First-principles data

According to PBEsol, orthorhombic NbTaAsP (#25) (-3% isotropic strain within the (001) plane) has a lowest zone-centre optic mode frequency (negative when imaginary) of 66.44 cm⁻¹.
According to LDA, orthorhombic gallium(II) sulfide (#42) has a lowest zone-centre optic mode frequency (negative when imaginary) of 68.29 cm⁻¹.
According to PBEsol, TiRuAgPt (Pmmm) has a lowest zone-centre optic mode frequency (negative when imaginary) of 102.1 cm⁻¹.
At the HSE06 level, cubic titanium trialuminide (+0.5% isotropic strain within the (001) plane) shows a lowest zone-centre optic mode frequency (negative when imaginary) of 263.5 cm⁻¹.
According to vdW-DF-cx, hydrogen bromide phase III (at 0.5 GPa) has a lowest zone-centre optic mode frequency (negative when imaginary) of 51.67 cm⁻¹.
According to PBEsol, rhombohedral GaIn4AsSb4 (#160) (at 4.5 GPa) has a lowest zone-centre optic mode frequency (negative when imaginary) of 20.89 cm⁻¹.
At the PBEsol level, orthorhombic RuWSiGe3 (#38) shows a lowest zone-centre optic mode frequency (negative when imaginary) of 70.96 cm⁻¹.
At the HSE06 level, L12 CoNi3 (+1.6% isotropic strain within the (001) plane) (remark: doubtful: the cells may be in different spin or electronic states, so their differences needn't come from the stated change) shows a lowest zone-centre optic mode frequency (negative when imaginary) of 200.5 cm⁻¹.